Calculated properties

LuCuGe [P63/mmc, hexagonal]; HSE (remark: without LO-TO splitting); highest zone-center phonon frequency: 244 cm-1
CsK2I3 [P-3m1, trigonal]; GGA-PBEsol; elastic Debye temperature: 115.3 K
alpha-CO [P213, cubic], at 1 GPa; rVV10; lowest optical phonon at the zone centre (negative if imaginary): 45.53 cm⁻¹
Ta3WMo2 [P4/mmm, tetragonal]; r²SCAN (remark: without LO-TO splitting); highest zone-center phonon frequency: 231 cm-1